Computed values

| crystal | symmetry | theory | formation energy [eV per atom] | experiment |
|---|---|---|---|---|
| C<sub>20</sub>H<sub>20</sub>AsF<sub>6</sub>O<sub>4</sub>S<sub>12</sub> | P-1 | r2SCAN+rVV10 | -0.33 | - |
| Sc<sub>12</sub>RuAl<sub>3</sub> | P4/mmm | r²SCAN | -0.22 | - |
| Nb<sub>12</sub>WSn<sub>3</sub> | Pmmm | r²SCAN | -0.19 | - |
| Ti<sub>3</sub>O<sub>5</sub> | P1 | r2SCAN+U | -3.22 | Ti3O5 (β): formation enthalpy = -585 kcal/mol, or -3.17 eV/atom (298 K) |
| K<sub>4</sub>TlMn<sub>3</sub>Br<sub>12</sub> | Im-3m | r2SCAN+U+rVV10 | -1.40 | - |
| Cu<sub>2</sub>InGa<sub>2</sub> | P6<sub>3</sub>/mmc | r²SCAN | -0.04 | - |
| Co(AsF<sub>3</sub>)<sub>2</sub>(AsF<sub>6</sub>)<sub>2</sub> | P2<sub>1</sub>/c | r2SCAN+U+rVV10 | -2.29 | - |
| Rb<sub>2</sub>VO<sub>2</sub>F<sub>3</sub> | Pnma | r²SCAN | -2.91 | - |
| Rb<sub>2</sub>Zn<sub>3</sub>BeF<sub>12</sub> | R-3m | r²SCAN | -2.55 | - |
| Ca<sub>4</sub>Cu<sub>3</sub>Sb<sub>8</sub> | P-4m2 | r2SCAN+rVV10 | -0.56 | - |
| Ti4RhIn3 | P4/mmm | r²SCAN | -0.38 | - |
| La<sub>4</sub>CoGe<sub>2</sub> | P2<sub>1</sub>/m | r²SCAN | -0.57 | - |